Simulation summary

Task: estimate the optB86b-vdW result for the sodium thallium fluoride NaTlF4 in I4_1/amd.
Answer: volume per atom 13.2 A^3/atom

Task: estimate the r2SCAN result for the rubidium lithium yttrium fluoride RbLi2YF6 in C2/m.
Answer: magnetization M 0.00 μB/atom